Simulation summary

Task: estimate the DFT (PBEsol) result for a Sn dopant on an Al site (SnAl) (site 1 of 3) in Ca2IrPt3Al4 in C222 (substituted fraction x = 1/12).
Answer: substitutional energy 0.75 eV

Q: What does SevenNet-0 (machine-learned potential) give for TiNb2C(10-10) in P6_3/mmc (film thickness 5.3 Å)?
A: The surface energy σ is 2.45 J m⁻².

Q: What does rVV10 give for a sheet of W2Mo3S10 in Cm (1 layer)?
A: The E_f is -0.86 eV/atom.

Q: What does WC give for LiCu2Si(110) in Fm-3m (film thickness 8.0 Å) (remark: doubtful: it includes the strain energy of another functional's geometry)?
A: The surface energy σ is 1.15 J m⁻².

Q: What does EV93 give for La6Te3SeS2(010) in C2/m (film thickness 6.4 Å)?
A: The work function Φ is 2.25 eV.

Q: What does PBEsol+DMFT give for ZrRuIrAl in F-43m?
A: The maximum long-time d-shell magnetic moment in the paramagnetic phase is 0.037 μB and the max. instantaneous d moment is 1.418 μB.

Q: What does DFT (LDA) give for a neutral Ti antisite on the Cr site (TiCr) in TiCrN in P4/nmm (24-atom simulation cell, with respect to the elemental phases) (remark: doubtful: it includes the strain energy of another functional's geometry)?
A: The formation energy is -0.39 eV.

Task: estimate the DFT (PBEsol) result for a (10-10) slab of La2Pd6Al (thickness ≈ 10 Å, indices referred to the ordered cell, Y substituted for the outermost La).
Answer: average nearest-neighbour interatomic distance 2.540 Å, thickness between the outermost atoms 7.862 Å and minimum distance d_min from a substitution site to any atom in the rest of the slab 2.761 Å

Task: estimate the rMS-RPBEl result for Mg2Pt(101) in I4/mcm (film thickness 6.3 Å) (remark: doubtful).
Answer: electronic density of states near the Fermi level (within about 0.2 eV) 0.407 states/eV per atom

Q: What does DFT (PBEsol) give for ordered WGe0.8Si1.2 in I4mm?
A: The electronic density of states near the Fermi level (within about 0.4 eV) is 0.189 states/eV per atom.

Q: What does DFT (r2SCAN) give for Mg2HfZn3 in P4/mmm?
A: The V/N is 17.3 Å^3/atom.

Task: estimate the PBEsol+DMFT result for the (11-20) surface of MnNiSn in P63/mmc (8.6 Å film).
Answer: maximum long-time d-shell magnetic moment in the paramagnetic phase 3.759 μB and max. instantaneous d moment 3.860 μB

Task: estimate the DFT (PBEsol) result for IrRh2Pt(110) in P4/mmm (film thickness 5.7 Å).
Answer: work function Φ 5.37 eV

Task: estimate the DFT (r2SCAN) result for CsAgTeS3(001) in P2_1/c (film thickness 4.1 Å) (remark: doubtful: it includes the strain energy of another functional's geometry).
Answer: surface energy σ 0.24 J m⁻²

Q: What does DFT (PBEsol) give for a neutral Pt vacancy in Hf6PtSn in Pm-3 (32-atom cell, from the pure elements)?
A: The formation energy is 5.20 eV.

Task: estimate the r²SCAN-L result for Ti5C3P2 in R-3m.
Answer: electronic density of states near the Fermi level (within about 0.4 eV) 0.414 states/eV per atom